DFT results

According to r2SCAN, Cu2GaPd4Sr in R-3m, #166 has a V_zz(Sr) of -8.08 ×10²¹ V/m², a (V_xx − V_yy)/V_zz at the Sr site of 0.00, a Sr quadrupolar coupling magnitude of 59.6 MHz, a Sr NQR frequency ν_NQR (highest line) of 9.93 MHz, a V_zz(Cu) of 2.02 ×10²¹ V/m² and a (V_xx − V_yy)/V_zz at the Cu site of 0.00. At the r2SCAN level, V5W4Mn in P4/mmm shows a V_zz(Mn) of -2.72 ×10²¹ V/m², a (V_xx − V_yy)/V_zz at the Mn site of 0.00, a Mn quadrupolar coupling magnitude of 21.7 MHz and a Mn NQR frequency ν_NQR (highest line) of 6.52 MHz. At the r²SCAN+rVV10 level, Fr2Li3At5 in C2/m shows a V_zz(Fr) of -7.87 ×10²¹ V/m² and a (V_xx − V_yy)/V_zz at the Fr site of 0.92. At the r2SCAN level, MgNiBN in P4/nmm shows a V_zz(N) of -2.01 ×10²¹ V/m², a (V_xx − V_yy)/V_zz at the N site of 0.00, a N quadrupolar coupling magnitude of 0.996 MHz and a N NQR frequency ν_NQR (highest line) of 0.747 MHz. According to r2SCAN, Cu2MgS4Ti in I-42m, #121 has a V_zz(Cu) of -0.72 ×10²¹ V/m², a (V_xx − V_yy)/V_zz at the Cu site of 0.00, a Cu quadrupolar coupling magnitude of 3.85 MHz, a Cu NQR frequency ν_NQR (highest line) of 1.92 MHz, a V_zz(Mg) of 0.49 ×10²¹ V/m² and a (V_xx − V_yy)/V_zz at the Mg site of 0.00. According to r²SCAN+rVV10, Ba2Cd2O2STe in P3m1, #156 has a V_zz(Te) of -0.90 ×10²¹ V/m², a (V_xx − V_yy)/V_zz at the Te site of 0.00, a V_zz(S) of -7.37 ×10²¹ V/m², a (V_xx − V_yy)/V_zz at the S site of 0.00, a S quadrupolar coupling magnitude of 12.4 MHz and a S NQR frequency ν_NQR (highest line) of 6.19 MHz. According to r2SCAN, Al6Cu6La in Immm, #71 has a V_zz(La) of -2.87 ×10²¹ V/m², a (V_xx − V_yy)/V_zz at the La site of 0.81, a La quadrupolar coupling magnitude of 14.3 MHz and a La NQR frequency ν_NQR (highest line) of 2.85 MHz. At the r2SCAN level, Ag3F2 in I4/mmm, #139 shows a V_zz(F) of 0.99 ×10²¹ V/m² and a (V_xx − V_yy)/V_zz at the F site of 0.00. According to r²SCAN+rVV10, Cs2Se3Ti in Cmcm, #63 has a V_zz(Cs) of 5.53 ×10²¹ V/m², a (V_xx − V_yy)/V_zz at the Cs site of 0.98, a Cs quadrupolar coupling magnitude of 0.459 MHz, a Cs NQR frequency ν_NQR (highest line) of 0.088 MHz, a V_zz(Ti) of -1.28 ×10²¹ V/m² and a (V_xx − V_yy)/V_zz at the Ti site of 0.71. At the r2SCAN level, Al2NiPt9 in P4/mmm, #123 shows a V_zz(Al) of 0.13 ×10²¹ V/m², a (V_xx − V_yy)/V_zz at the Al site of 0.43, an Al quadrupolar coupling magnitude of 0.458 MHz and an Al NQR frequency ν_NQR (highest line) of 0.133 MHz. According to r2SCAN, Al3Dy2Fe14 in R-3m, #166 has a V_zz(Al) of 2.22 ×10²¹ V/m², a (V_xx − V_yy)/V_zz at the Al site of 0.93, an Al quadrupolar coupling magnitude of 7.86 MHz and an Al NQR frequency ν_NQR (highest line) of 2.10 MHz. At the r2SCAN level, K2Ba(SO4)2 in R-3m shows a V_zz(K) of 0.65 ×10²¹ V/m², a (V_xx − V_yy)/V_zz at the K site of 0.00, a K quadrupolar coupling magnitude of 0.943 MHz, a K NQR frequency ν_NQR (highest line) of 0.471 MHz, a V_zz(Ba) of -13.8 ×10²¹ V/m² and a (V_xx − V_yy)/V_zz at the Ba site of 0.00.